Calculated properties

compound; symmetry; system; theory; remark; result
Pt₂ZrS₂Te₄; P3m1; -; r²SCAN+rVV10; -; density of states within about 0.4 eV of the Fermi energy 0.384 states/eV per atom
Ni₃Pt₃Ir; R3̄; -; r²SCAN+rVV10; doubtful: it includes the strain energy of another functional's geometry; heat of formation 0.0 eV atom⁻¹
C15 Cr₂Ta; -; -; OFR2; -; density of states within about 0.4 eV of the Fermi energy 1.022 states/eV per atom
tetragonal AlPt₃; P4/mbm; substitutional Ru on the Pt site (site 1 of 3), substitution level 1/24; rev-vdW-DF2; doubtful: it includes the strain energy of another functional's geometry; ΔE_sub 1.2 eV
Mo₁₀W (100) surface; C2/m; 14.3 Å thick film; PBEsol; -; specific surface energy 3.4 J/m2
HfVO4; P2/c; (010) surface, 10.2 Å film; r2SCAN; -; electron affinity 5.5 eV
ZnPd₉Ta₂; P4/mmm; neutral Ta monovacancy, 24-atom supercell, referenced to the pure elements; r2SCAN; -; formation energy 2.8 eV
Pd₂Te₃ (101̄1) surface; R3̄c; 5.8 Å thick film; HISS; -; density of states within about 0.2 eV of the Fermi energy 0.417 states/eV per atom